Computed values

When out-diffusion of N at the γ-TiAl(110) surface terminated by Al (indices of the four-atom cell, the most weakly bound atom of an adsorbed layer of 4.4 N atoms/nm² (3 per cell), with the others left on the surface, from its most stable site 2.15 to 5 Å deep to that up to 2.15 Å deep) is calculated with r2SCAN+rVV10 + harmonic transition-state theory on rescaled rev-vdW-DF2 geometries and vibrations (remark: not checked against measurements; the slab may have a lower magnetic state; the shallow and deep sites lie at nearly one depth), the log10 k (k in s⁻¹) at 200 °C is -11.2, the log10 k (k in s⁻¹) at 300 °C is -7.0 and the log10 k (k in s⁻¹) at 400 °C is -4.0.
We ran rev-vdW-DF2 on an ordered monolayer of the amine C10H6F17N (R-NH2 → RNH2*, R = 1H,1H,2H,2H-perfluorodecyl) on Au(111) (clean surface) (remark: this kind of calculation missed its lab check; without the herringbone reconstruction) and found that its optimal packing density among 2.29, 2.75 and 3.43 (lowest energy per molecule) is 2.29 molecules/nm².
When the etch step *AsH + HBr(g) → Br (on 1 Ga) + *AsH-H (HBr splitting its H-Br bond; once the site has reacted with 1 HBr) on clean (110) facet of GaAs (1.35 nm² cell) is calculated with r2SCAN+rVV10 (remark: not checked against measurements), the product energy relative to the separated reactants is -0.60 eV.
We ran harmonic transition-state theory on r2SCAN+rVV10//rev-vdW-DF2 on the reaction SiClN(C(CH3)(NCH(CH3)2))(CH(CH3)2)* → SiN(C(CH3)(NCH(CH3)2))(CH(CH3)2)* + Cl* on Ni/Si-terminated NiSi(010) (axes b < a < c) (remark: the same calculation in rev-vdW-DF2 missed its lab check on barriers; the surface itself rearranges) and found that its log₁₀(k_−1/s⁻¹), reverse step, per site with θ = 1 for each reacting adsorbate, T = 300 °C is 2.3.